Formula & Symmetry & Case & Functional & Remark & Result \\
\hline
Ba2GeS3 & C2/c & - & HSE06 & doubtful & refractive index at 193 nm 1.701 \\
C18H10S4 & #2 & at a pressure of 4 GPa & r2SCAN+D3(BJ) & - & electron effective mass 0.73 electron masses \\
ZrNb2Mn3 & #139 & - & r2SCAN & - & density 8.296 g/cm³; mean distance to the nearest neighbour 2.663 Å; lattice constant a 4.367 Å; lattice constant c 18.55 Å; mean distance from the Zr site to its 8 nearest neighbours 2.690 Å \\
Sc5CN4 & I4/m & - & PET-OMAD-S (machine-learned potential) & - & elastic constant C44 129.7 GPa; Poisson's ratio (Hill average) 0.215; longitudinal speed of sound in a polycrystal 9.317 km/s; transverse speed of sound in a polycrystal 5.614 km/s; elastic Debye temperature 822.1 K \\